Calculated properties

* triclinic ordered NaAuBaTe0.5Se1.5 (space group P1, triclinic): r2SCAN mean electronic dielectric constant ε∞ 5.241, zero-frequency electronic refractive index (directional average) 2.289
* rhombohedral Sr2PtNi3 (space group R-3m, rhombohedral): PBEsol volume per atom 17.0 A^3/atom
* tetragonal Pt2CuAl (space group I4/mmm, tetragonal): HSE06 formation energy from the elements -0.87 eV/atom
* rhombohedral Co2NiSn4 (space group R-3m, rhombohedral): MACE-MPA-0 (machine-learned potential) bulk modulus B0 100 GPa